| Crystal | Space group | Case | Method | Result |
|---|---|---|---|---|
| wurtzite gallium nitride | P6$_3$mc, #186 | Ca substituting for Ga, charge 0, spin 1/2, about Cs symmetry, nucleus: Ga with 4 N at 1.93 to 1.96 Å, 1.96 Å from the atom with the most spin, mean of 2 alike | DFT-HSE06 | ⁶⁹Ga quadrupolar coupling constant C$_Q$ 21.5 MHz; asymmetry of the EFG tensor 0.29; N↑ − N↓ in the atom's Voronoi cell -0.008 electrons; s contribution to the site's PAW-sphere spin magnetisation -0.006 electrons; PAW-sphere p spin population of the atom -0.012 electrons; d contribution to the site's PAW-sphere spin magnetisation 0.008 electrons |
| beta-gallium oxide | - | complex formed by Ca substituting for Ga and a vacancy on the Ga sublattice, charge -1, spin 1/2, on the Ga site with 4 O at a mean 1.84 Å and the Ga site with 6 O at a mean 2.00 Å, about C1 symmetry, nucleus: Ga with 6 O at 1.93 to 2.18 Å, 2.18 Å from the atom with the most spin | r2SCAN on HSE06 geometries | ⁶⁹Ga quadrupolar coupling constant C$_Q$ 21.2 MHz; N↑ − N↓ in the atom's Voronoi cell 0.001 electrons |